Calculated properties

HSE06 run on SrIrIn4 (space group Pmma), substitutional zinc on the indium site (next to 2 Ir), substituted fraction x = 1/16 finished: average DOS within approximately ±0.4 eV of the Fermi level = 0.275 states/eV per atom